{"compound": "KInS2", "space_group": "P63/mmc", "method": "HSE06", "calculated energy band gap [eV]": 3.0}
{"compound": "Bi₃Te₄", "space_group": "P3̄m1, No. 164", "method": "optB86b-vdW", "density ρ [g/cm³]": 7.78, "formation energy ΔEcp relative to the most competing phases [meV per atom]": -1, "density of states at the Fermi energy [per eV per atom]": 0.01}
{"compound": "ZrFeP", "space_group": "Pnma", "system": "no spin", "method": "r²SCAN", "calculated energy band gap [eV]": 0.0}
{"compound": "ordered MoSe₀.₅S₁.₅", "space_group": "P3m1, No. 156", "method": "r2SCAN+rVV10", "ΔEf [eV/atom]": -0.9}
{"compound": "Zr₂V₂FeCo", "space_group": "C2/m, No. 12", "method": "r²SCAN", "density ρ [g/cm³]": 7.23, "formation energy ΔEcp relative to the most competing phases [meV per atom]": 42, "atomisation energy per atom [eV/atom]": 5.14, "density of states at the Fermi energy [per eV per atom]": 0.60}
{"compound": "Ag₄SnSe₅", "space_group": "I4/m, No. 87", "method": "r2SCANh", "volume [Å^3/atom]": 22}
{"compound": "Sc2MoO6", "space_group": "P321", "method": "r²SCAN", "B0 [GPa]": 168}
{"compound": "TbPt₂Cu₃(303̄1) surface", "space_group": "P6/mmm, No. 191", "method": "r²SCAN", "electron work function [eV]": 4.0}
{"compound": "Ba₅Nb₂O₁₀", "space_group": "Cmc2₁, No. 36", "method": "HSE06", "calculated energy band gap [eV]": 4.4}
{"compound": "Sc3Mg2Os", "space_group": "Cmmm", "method": "r²SCAN", "ΔEf [eV/atom]": -0.3}
{"compound": "ordered LiTa₀.₁₂₅Nb₀.₈₇₅O₃", "space_group": "R3, No. 146", "system": "Zr(Ta)", "method": "r2SCAN, against HSE06's band edges", "position of the defect's donor level below E_CBM [eV]": 4.00, "acceptor transition level relative to the valence band maximum [eV]": 1.04, "deepest defect energy level (above the VBM or below the CBM, whichever is closer) [eV]": 1.04, "peak emission energy Eem of the defect [eV]": 2.74, "classical capture barrier height in the configuration coordinate diagram [eV]": 1.44}
{"compound": "α-CaZn₂(PO₄)₂", "method": "HSE06", "volume [Å^3/atom]": 13}